DFT results

Task: estimate the r²SCAN+rVV10 result for a C atom (in a molecule with no bond to the surface; bonded to O and 2 C; one of 2 alike) of intact adsorbed 2,2,6,6-tetramethyl-3,5-heptanedione (enol) on β-Si₃N₄ (0001) with surface densities of 6.0 nm⁻² for NH₂ and 6.0 nm⁻² for NH (0.67 nm⁻² coverage).
Answer: bond length C-O 1.26 Å, shortest bond length C-C 1.43 Å, longest bond length C-C 1.53 Å and height above the adsorbate-free surface's top heavy atom 3.3 Å